Computed values

Compound & Space group & System & Functional & Result \\
\hline
Li$_{9}$Al$_{4}$ & P$\bar{1}$, triclinic & aluminum-site iron (site 2 of 2), 1-in-8 replacement & PET-OMat-S (machine-learned potential) & energy of substitution 1.8 eV \\
ZrO2 & - & (001) film, about 8 Å thick, with S for the outermost O & PBEsol & nearest-neighbor distance averaged over all atoms 2.134 angstrom; vertical distance between the top and bottom atoms 8.210 angstrom; nearest-neighbour distance from a substitution site to the rest of the slab 2.426 angstrom \\
GaAlNAs (11$\bar{2}$0) surface & P3m1, trigonal & slab thickness = 5.4 Å & SevenNet-l3i5 (machine-learned potential) & surface energy σ 0.3 J m-2 \\
HfZrN2 & P-6m2 & (11-20) surface, 7.9 Å film & PBEsol & work function Φ 3.9 eV \\